We ran unimolecular rate theory on CCSD(T)//PBE0-D3(BJ) on gaseous WF3 (10 Pa in a N$_{2}$ background of 100 Pa) (remark: the same calculation in ωB97M-V missed its lab check on main-group rates; spin-orbit coupling is treated only roughly; a ground state's spin is unsure) and found that its log k upper limit (base 10, k in s⁻¹) for total one-step unimolecular decomposition at 100 °C is -57.9, its log k upper limit (base 10, k in s⁻¹) for total one-step unimolecular decomposition at 200 °C is -42.9, its log k upper limit (base 10, k in s⁻¹) for total one-step unimolecular decomposition at 300 °C is -33.2 and its log k upper limit (base 10, k in s⁻¹) for total one-step unimolecular decomposition at 400 °C is -26.4.
We ran RPBE//rev-vdW-DF2 on the reaction Al(CH3)* + H* → Al* + CH4* on Mo(321) (remark: a lower path, on which other bonds change too, may exist) and found that its activation energy relative to the separately adsorbed reactants is 1.74 eV.
When Zr on Hf's site next to a vacancy of O in monoclinic HfO2 [P21/c] (on the O site with 3 Hf neighbours at a mean 2.08 Å, net spin 0 μB at charge +2 and 1 μB at charge +1) is calculated with DD-r2SCAN (remark: the host also self-traps holes; such barriers missed their lab check, and real ones can be far lower), the classical activation energy for hole capture at charge +1, from the CC diagram is 1.79 eV and the ΔE$_{b}$ for h⁺ capture (Marcus), initial charge state +1 is 1.52 eV.
When Cl atom transfer from adsorbed SiCl$_{4}$ to the Si-terminated NiSi$_{2}$(111) surface, leaving SiCl$_{3}$* is calculated with harmonic transition-state theory on r2SCAN+rVV10//rev-vdW-DF2 (remark: the same calculation in rev-vdW-DF2 missed its lab check on barriers), the log10(k$_{f}$/s⁻¹) at 200 °C is 4.0, the log10(k$_{f}$/s⁻¹) at 300 °C is 5.4, the log10(k$_{f}$/s⁻¹) at 400 °C is 6.4, the log10 of the reverse rate constant in s⁻¹ at 300 °C, per site at unit coverages is -4.8 and the log10 of the reactive sticking probability at 300 °C is -7.0.
When a Si dangling bond (backed by three O) near the interface of SiO2 on Si0.75Ge0.25(001) strained to Si (3.6 Å into the amorphous SiO2 from interface 2, total charge 0, reaction: Si-H + H2O → Si-OH + H2) is calculated with HSE06 + transition-state theory with a kT/h prefactor (remark: one path at one site in one model; an end point may not be fully relaxed; the products have a lower arrangement; not checked against measurements), the zero-point-corrected log10 of the reverse reaction rate in s⁻¹ at 125 °C is -11.7 and the zero-point-corrected log10 of the reverse reaction rate in s⁻¹ at 400 °C is -1.4.
We ran r2SCAN+rVV10//rev-vdW-DF2 on the reaction CCH2CH2CCCHCHC* → CCH2CH2C* + CCHCHC* on Ir(111) precovered with 5.8 O per nm² (1.03 nm² cell) (remark: the same calculation in rev-vdW-DF2 missed its lab check on clean surfaces' barriers; the layer rearranges into a higher form than its reference, and a lower one may exist; the barrier may be too high, as the path starts above the reactants' lowest state) and found that its activation barrier relative to the adsorbed reactant is 1.61 eV.
When an O atom (bonded to 1 In and 2 Ga; 2.75 Å from the defect) at an O vacancy holding two H (charge 0; as two H on metals; the missing O was bonded to 2 In, 1 Ga and 1 Zn; nearest metals In at 1.8 Å, Ga at 2.1 Å, Zn at 2.4 Å, In at 2.4 Å and In at 3.4 Å) in amorphous In-Ga-Zn oxide (In:Ga:Zn = 2:3:1) is calculated with LAK on r2SCAN geometries (remark: such values missed their lab check; a learned potential made the glass), the ¹⁷O quadrupole coupling C_Q (eQV_zz/h) is 4.51 MHz.
We ran rev-vdW-DF2//r2SCAN+rVV10 on the reaction RuO4 → RuO4* (in which the surface's Si-N bond parts) at a full inhibitor layer of butyltrihydroxysilane (bound by Si(nBu)(OH)3 + NH2* → SiC4H11O3* + NH3; 3.4 per nm²), less one molecule per cell, on amorphous Si$_{3}$N$_{4}$ surface with 4.3 NH$_{2}$ nm⁻² and 4.3 NH nm⁻² (1.16 nm² supercell) (remark: not checked against measurements; a structure isn't fully relaxed; from a constrained structure, not a true saddle; its edge-sharing tetrahedra may be unusually reactive; one patch of a glass that a learned potential made; other bonds change too; the reference layer relaxed to a lower form; the slab has a lower form) and found that its transition-state energy referenced to the reactants at infinite separation is 3.74 eV, its activation energy E$_{a}$ referenced to the adsorbed state is 4.49 eV and its transition-state destabilization by the inhibitor (positive if raised), inhibited minus uninhibited surface at their respective best sites is 3.42 eV.
We ran RPBE//r2SCAN+rVV10 on the reaction O-H* + (O)2ZrCl2* → (O)3ZrCl* + HCl (later ligand exchange; following O-H* + ZrCl4 → O-ZrCl3* + HCl and then O-H* + O-ZrCl3* → (O)2ZrCl2* + HCl; the grafted Zr is bonded to two O and one OH of the surface) on a-SiO$_{2}$ with 4.1 OH/nm² (1.45 nm² surface cell) (remark: r2SCAN+rVV10 missed its lab check on barriers; one patch of a glass that a learned potential made) and found that its activation energy E$_{a}$ is 0.87 eV, its E$_{b}$,rev referenced to the adsorbed products is 0.19 eV and its overall energy barrier including desorption (largest rise from any state to a later one) is 0.87 eV.
When the elementary step CH$_{2}$C* → CH$_{2}$* + C* on IrAl(110) with mixed Al/Ir termination is calculated with optB88-vdW//rev-vdW-DF2 (remark: the same calculation in rev-vdW-DF2 missed its lab check), the activation barrier relative to the adsorbed reactant is 2.10 eV.
When a H–Ge defect pair (H$_\text{i}$–Ge$_\text{Ga}$) in Ga1 N1 (spin magnetic moments of 0 and 1 μB in charge states +2 and +1, respectively, metastable in charge state +2) is calculated with r²SCAN (remark: one charge is never the lowest (negative U); the pair isn't bound at some charges; such values missed their lab check), the energy released on relaxing charge state +2 from the equilibrium geometry of charge state +1 to its own is 1.18 eV, the Huang–Rhys factor for lattice relaxation after the charge-state change +1 → +2, evaluated in charge state +2 is 43, the ħω_eff, charge state q = +2, along the +2/+1 configuration coordinate is 25 meV and the ħω_eff, charge state q = +1, along the +2/+1 configuration coordinate is 28 meV.
When Pt(PF$_{3}$)$_{2}$(ads) → Pt(PF$_{3}$)(ads) + PF$_{3}$(ads) on PtSi(011) with Si termination, axes b < a < c is calculated with rev-vdW-DF2 (remark: this method missed its lab check), the activation barrier relative to the adsorbed reactant is 0.89 eV.
When a 3-atom Ru cluster on bare TiN(100) (lowest heaped or upright form) is calculated with r2SCAN+rVV10, the min. d(Ru–Ru), intracluster is 2.34 angstrom, the d$_{min}$(N_surf) is 1.96 angstrom, the Bader charge transfer from the cluster to the support (positive when the cluster loses electrons) is -0.87 e, the sum of the Hirshfeld spin moments of the cluster atoms is 3.2 μB and the adhesion energy relative to the free cluster frozen in its supported geometry (positive = bound) is 6.05 eV.
When a Si atom (in SiH3; bonded to 3 H, and to 2 Zr of the surface) of reacted Si2H6 (split into SiH3 (on O) and SiH3 (on Zr)) on clean m-ZrO$_{2}$(-111) (areal coverage of 0.75 per square nanometer) is calculated with r2SCAN on r2SCAN+rVV10 geometries (remark: other products may be lower), the ground-state q$_{Bader}$(Si) is 1.48 e, the Si Bader charge (core-hole state, incl. hole charge) is 0.95 e and the Bader electrons gained by the adsorbate upon core-hole creation (overestimates the charge transfer) is 0.37.
When an ordered monolayer of the sulfonic acid C12H26O3S (R-SO3H → RSO3* + ½ H2, R = dodecyl) on bare Cu(111) (4.55 molecules per nm², 1 per cell) is calculated with rev-vdW-DF2, the number of gauche torsions along the tails, N$_{g}$ is 0 per cell, the average number of bonds formed with the substrate is 3 per molecule and the mean d(O_mol–Cu_surf) is 2.18 angstrom.
We ran rev-vdW-DF2 on Al in place of one Si atom in the top plane of the Ru/Si-terminated CsCl-type RuSi(110) surface (remark: this method missed its lab check on pure metals) and found that its Al_Si defect formation energy with chemical potentials from solid Al and solid Si is -0.32 eV and its solute segregation energy (zero at the corresponding site 4.2 Å deep, negative where this site is more stable) is 0.15 eV.
When the gas-phase reaction GeH3(NH2) → GeH2 + NH3 is calculated with CCSD(T)//PBE0-D3(BJ) (remark: not checked against measurements), the reaction enthalpy at 298 K is 143.4 kJ mol⁻¹.
When orthorhombic (oIII, Pca2_1) Hf$_{0.25}$Zr$_{0.75}$O$_{2}$ with 1.56% of its oxygen sites left vacant without charge compensation (σ = 0, Zr$_{24}$Hf$_{8}$O$_{63}$ SQS (one configuration), homogeneous P reversal through Pbcm, O anions traversing the metal planes) is calculated with r2SCAN+rVV10, the average anion displacement relative to the cations is 0.692 angstrom and the effective anion charge averaged over the switching path is -2.03 e.
When an O atom (bonded to 4 In; 3.63 Å from the defect) at an O vacancy holding two H (charge +2; as one H on metal and a hydroxyl; the missing O was bonded to 4 In; nearest metals In at 2.0 Å, In at 2.3 Å, In at 2.4 Å, In at 3.0 Å and In at 3.7 Å) in amorphous In2O3 is calculated with r²SCAN (remark: not checked against measurements; a learned potential made the glass; without the cell's charged background, about 0.2 eV higher per unit of positive charge; with the core hole its sign may differ), the O 1s binding energy shift without final-state effects, relative to the O average in the defect-free film is 0.13 eV and the O 1s BE shift (initial state only, same atom, defective minus pristine) is 0.05 eV.
We ran PBEsol on HSE06 geometries on a substitutional Li impurity at the Zn site in monoclinic Ga1 In1 O4 Zn1 [P2/m, No. 10] (Ga and Zn ordered in rows, charge 0, spin 1/2, about C1 symmetry, nucleus: In with 6 O at 2.14 to 2.26 Å, 3.11 Å from the atom with the most spin) (remark: the isotropic part lacks core polarization) and found that its ¹¹⁵In isotropic hyperfine constant is -17.7 MHz and its anisotropic ¹¹⁵In hyperfine interaction constant b (A∥ = a + 2b) is -0.25 MHz.
When an ordered monolayer of the silanetriol C18H40O3Si (O-H* + R-Si(OH)3 → O-Si(OH)2R* + H2O, R = octadecyl) on hydroxylated α-Al$_{2}$O$_{3}$(0001) surface with 15.3 bridging OH groups per nm² is calculated with rev-vdW-DF2 (remark: not checked against measurements; the silanes aren't cross-linked; a small difference, which magnifies errors), the grafting energy per additional molecule between grafting densities of 3.41 and 5.11 nm⁻² (negative = favourable) is -0.3 eV.
We ran HSE on the N vacancy in TiN(001)/a-SiO$_{2}$/TiN(001) with Δn_O = +1.7 nm⁻² (in the electrode, 4.2 Å from interface 1, coordinated by 6 Ti, 8.6×10¹³ cm⁻²) (remark: one site in one model; not checked against measurements) and found that its defect formation energy at the electrode Fermi level, referenced to N$_{2}$ molecules is 2.74 eV.
We ran PBE0-D3(BJ) on r2SCAN+rVV10 geometries on the reaction Si-O + HF → Si-F + H-O of one molecule with one Si-O bond in x = 1.5 composition of a-SiOₓ modeled by Si$_{44}$O$_{66}$ (single 1.66 Å Si-O bond singled out for a low TS, attacked Si center bearing 3 O and 1 Si, outgoing O attached to 2 Si with its other bond 121° from the one that breaks) (remark: barely checked against measurements; the glass is a bond-switching model; probably about 0.2 eV too low, to judge by coupled cluster on molecules; the highest of 2 saddles) and found that its transition state energy E$_{TS}$ (referenced to the free gas and pristine glass) is 0.36 eV and its barrier height from the molecule's lowest-energy configuration adjacent to the bond is 0.78 eV.
When the etch step *TiF + *O + HF(g) + H2O(g) → *TiF-F + *O-H + H2O(g) (HF splitting its H-F bond over TiF and O, with H2O as the proton's relay) on fluorinated anatase TiO2(001), with 4.7 terminal F per nm² (1.28 nm² surface cell) is calculated with r2SCAN+rVV10 (remark: the saddle covers only a later part of the step), the r(Ti-F) at the TS, bond formed is 1.88 angstrom, the O-H distance at the transition state (a bond that the reaction forms, shorter of two) is 1.04 Å, the O-H distance at the transition state (a bond that the reaction forms, longer of two) is 1.79 Å, the r(F-H) at the TS, bond broken is 1.41 angstrom, the r(O-H) at the TS, bond broken is 1.00 angstrom and the lower bound on the barrier's imaginary frequency along the reaction coordinate at the transition state is 73 cm^-1.
When an unsupported 8-cation-layer Hf$_{0.5}$Zr$_{0.5}$O$_{2}$ (112) slab cleaved from the tetragonal P42/nmc phase (indexed on a 3.6 × 3.6 × 5.2 Å cell, Hf and Zr in alternate planes, in-plane lattice relaxed, with areas as cut, bare) is calculated with r2SCAN+rVV10 (remark: not checked against measurements; the film left that phase as it relaxed, and what it became depends on the search), the mean Bader charge of the cations in cation layer 1, counted inward from the surface and averaged over the two faces is 2.59 e, the mean Bader charge of the cations in cation layer 2, counted inward from the surface and averaged over the two faces is 2.66 e, the mean Bader charge of the cations in cation layer 3, counted inward from the surface and averaged over the two faces is 2.67 e and the mean Bader charge of the cations in cation layer 4, counted inward from the surface and averaged over the two faces is 2.67 e.
When As on C's site in 3C-SiC [F-43m] (charge +1, no free-carrier scattering, 1e20 defects/cm³) is calculated with HSE06 (partly with r2SCAN force constants) + T-matrix and Boltzmann transport (remark: the same calculation in r2SCAN missed its lab check on dopants that give free carriers; the defect's scattering is probably a little low; may not be converged in the phonon mesh), the κ$_{L}$ (300 K, boundary MFP 20 nm) is 30.1 W/m-K, the κ$_{L}$ (300 K, boundary MFP 100 nm) is 65.2 W/m-K and the κ$_{L}$ (300 K, boundary MFP 1000 nm) is 109 W/m-K.
We ran PBEsol ΔSCF on r2SCAN+rVV10 geometries on a C atom (in C5O5W; bonded to O and W, and to 3 W of the surface; one of 2 alike) of the adsorbed product of the step W(CO)6 → W(CO)5* + CO* on W(110) (clean surface) (areal coverage of 0.88 per square nanometer) (remark: its lab check passed, but had no case like this; the product may have lower forms) and found that its C 1s core-level binding energy relative to E$_{F}$ (calibrated against one experimental peak) is 284.61 eV.
When Ru in place of one Al atom in the top plane of the Al-terminated Al3Ta(110) surface is calculated with r2SCAN+rVV10 on rescaled rev-vdW-DF2 geometries (remark: the same calculation in rev-vdW-DF2 missed its lab check on pure metals), the Ru_Al defect formation energy with chemical potentials from solid Ru and solid Al is 1.14 eV and the solute segregation energy (zero at the corresponding site 5.3 Å deep, negative where this site is more stable) is 0.25 eV.
When a pair of neutral Al and Au atoms in vacuum (lowest electronic state found, relative to the separated-atom limit) is calculated with scalar-relativistic PBE0 (remark: not checked against measurements), the pair potential V(r) at r = 1.2 Å is 48.93 eV, the pair potential V(r) at r = 1.3 Å is 30.45 eV, the pair potential V(r) at r = 1.4 Å is 18.57 eV, the pair potential V(r) at r = 1.5 Å is 10.81 eV, the pair potential V(r) at r = 1.6 Å is 5.693 eV and the pair potential V(r) at r = 1.8 Å is 0.068 eV.
When the gas-phase dissociation MoF5(NHMe) → MoF5 + NHMe is calculated with PBE0-D3(BJ)//ωB97X-D3(BJ) (remark: not checked against measurements), the bond dissociation energy at 0 K is 2.10 eV.
When an O atom (bonded to 4 Ga at 1.84 to 2.15 Å) in a-Ga$_{2}$O$_{3}$ (defect-free quenched configuration #1) is calculated with r2SCAN with semicore states (remark: such values missed their lab check; a learned potential made the glass; the sign means little, as η is near 1), the ¹⁷O quadrupole coupling C_Q (eQV_zz/h) is 2.66 MHz.
We ran transition-state theory on r2SCAN+rVV10 on the reaction C2H5O* → C2H4 + O* + H* at a full inhibitor layer of ethanol (bound by EtOH + OH* → C2H5O* + H2O; 3.4 per nm²) on amorphous WO$_{3}$ slab with a surface OH density of 4.1 per nm², modeling the native oxide on tungsten (1.46 nm² supercell) (remark: this method missed its lab check on layers' densities and losses; a lower path may exist; may be too low, as electrons probably enter the slab's coarsely sampled conduction band; one patch of a glass that a learned potential made; with estimated vibrations) and found that its log10 of the forward Arrhenius prefactor in s⁻¹ at 250 °C is 13.3 and its base-10 logarithm of the forward rate constant in s⁻¹ at 250 °C is -2.6.